Computed values

According to DFT (r2SCAN), the Σ33 (118)[1-10] symmetric tilt grain boundary in bcc Mo has a shortest Mo-Mo distance of 2.43 Å.